Task: estimate the PET-OMat-S (machine-learned potential) result for HfZrMoRh in #99 (external pressure of 3 GPa) (remark: without LO-TO splitting).
Answer: highest zone-center phonon 211 cm-1

Q: What does PBEsol give for Mg$_5$S$_2$Te$_3$ in #119 (+5.4% [110]/[001] shear strain) (remark: without LO-TO splitting)?
A: The highest zone-center phonon is 331 cm-1.

Task: estimate the SevenNet-0 (machine-learned potential) result for NiIn$_6$ in #123 (remark: without LO-TO splitting).
Answer: highest zone-center phonon 147 cm-1

Q: What does vdW-DF2 give for MgLaPt$_2$Zn$_2$ in #164 (remark: without LO-TO splitting)?
A: The highest zone-center phonon is 196 cm-1.

Q: What does PET-OMAD-S (machine-learned potential) give for Sn$_2$PbSi in #160 (remark: without LO-TO splitting)?
A: The highest zone-center phonon is 314 cm-1.

Q: What does PBEsol give for BaAu$_2$GaGe in #119 (biaxial ε$_∥$ = -1.5%, (110) plane) (remark: without LO-TO splitting)?
A: The highest zone-center phonon is 178 cm-1.

Q: What does EAM (force field) give for MoSi2-type Au$_2$Al (biaxial ε$_∥$ = -0.5%, (001) plane) (remark: without LO-TO splitting)?
A: The highest zone-center phonon is 223 cm-1.

Q: What does rVV10 give for ZnC2N2S2 in C2/m (remark: without LO-TO splitting)?
A: The highest zone-center phonon is 2108 cm-1.

Q: What does LDA give for Ge$_2$NiCl$_6$ in #147 (remark: without LO-TO splitting)?
A: The highest zone-center phonon is 289 cm-1.

Q: What does LDA give for NiAsSe in #31 (remark: without LO-TO splitting)?
A: The highest zone-center phonon is 276 cm-1.

Task: estimate the HISS result for CdZn$_3$TeSe$_3$ in #6 (remark: without LO-TO splitting).
Answer: highest zone-center phonon 219 cm-1

Task: estimate the PET-MAD-S 1.6 (machine-learned potential) result for BaSrIn$_2$ in #123 (remark: without LO-TO splitting).
Answer: highest zone-center phonon 118 cm-1

Q: What does r2SCAN give for ScBiO$_3$ in #9 (biaxial ε$_∥$ = +3%, (001) plane) (remark: without LO-TO splitting)?
A: The highest zone-center phonon is 639 cm-1.

Task: estimate the HSE06+D3(BJ) result for 2H-VSe$_2$ (remark: without LO-TO splitting).
Answer: highest zone-center phonon 391 cm-1

Task: estimate the PET-MAD-S 1.6 (machine-learned potential) result for In$_2$Ga$_2$AlSb$_5$ in #160 (remark: without LO-TO splitting).
Answer: highest zone-center phonon 313 cm-1

Q: What does rVV10 give for GeS in #31 (remark: without LO-TO splitting)?
A: The highest zone-center phonon is 216 cm-1.